Simulation summary

Si in Fd-3m, ordered alloy with Ga on 1 of 16 Si sites, neutral Si15Ga cell of symmetry F-43m, in shear on (111) along [11-2], other stresses relaxed | DFT (r2SCAN) | elastic strain energy per atom at a shear strain of 21%: 113.1 meV atom⁻¹ | elastic strain energy per atom at a shear strain of 24.5%: 148.7 meV atom⁻¹ | elastic strain energy per atom at a shear strain of 28%: 186.2 meV atom⁻¹ | elastic strain energy per atom at a shear strain of 31.5%: 225.1 meV atom⁻¹ | elastic strain energy per atom at a shear strain of 35%: 264.7 meV atom⁻¹ | elastic strain energy per atom at a shear strain of 38.5%: 304.2 meV atom⁻¹
TiSi2 in Fddd, C54 structure, axes b < a < c, in uniaxial strain normal to (100), lateral lattice held | DFT (r2SCAN) | elastic strain energy per atom under a tensile strain of 12%: 142.2 meV atom⁻¹ | elastic strain energy per atom under a tensile strain of 15%: 183.7 meV atom⁻¹
AlN in P63mc, ordered alloy formed by replacing 1 out of every 8 Al atoms with Si, WZ structure, P3m1 Al7SiN8 cell, charge state q = 0, (10-10)[-12-10] shear loading, other σij = 0 | DFT (r2SCAN) | elastic strain energy per atom at a shear strain of 1.4%: 0.8 meV atom⁻¹ | elastic strain energy per atom at a shear strain of 3.5%: 4.8 meV atom⁻¹ | elastic strain energy per atom at a shear strain of 7%: 18.7 meV atom⁻¹ | elastic strain energy per atom at a shear strain of 10.5%: 40.9 meV atom⁻¹ | elastic strain energy per atom at a shear strain of 14%: 70.1 meV atom⁻¹ | elastic strain energy per atom at a shear strain of 17.5%: 105.2 meV atom⁻¹